* AuCrTe4 in P2_1/c: DFT (r2SCAN) bulk elastic modulus 49 GPa
* Co2NiGe3 in Cmmm: DFT (r2SCAN) bulk elastic modulus 171 GPa
* LaY2O4 in R-3m: DFT (r2SCAN) bulk elastic modulus 144 GPa
* 14H-silicon carbide in P3m1: DFT (r2SCAN) bulk elastic modulus 228 GPa; vs lab value: SiC (phase not stated): bulk modulus = 224 GPa
* NiAl3V4O16 in P-1: r²SCAN+U bulk elastic modulus 112 GPa
* Ir3Pt19Cu2Si12 in P-42m: DFT (r2SCAN) bulk elastic modulus 226 GPa
* TiGeSi in Cmcm: DFT (PBEsol) bulk elastic modulus 130 GPa
* Cs2Na10Pt14Cu8Zn in C2/m: DFT (r2SCAN) bulk elastic modulus 39 GPa